Simulation summary

crystal  symmetry  case  theory  remark  surface formation energy [J/m²]
hexagonal Sc6RuP2 (10-10)  #189  18.5 Å slab  HSE  doubtful: it includes the strain energy of another functional's geometry  0.8
Rb2TeCl2Br4  I4/m  (101) surface, 18.3 Å film  HSE  doubtful: the cells may differ in a second way, such as a distortion that only some of them made, so their differences needn't come from the stated change  0.0
orthorhombic Cu2NiO3 (010)  #59  9.3 Å slab  GGA-PBEsol  not the ground state  1.0
monoclinic Ta4In (100)  #12  20.3 Å slab  r2SCAN+SOC  doubtful: it includes the strain energy of another functional's geometry  3.4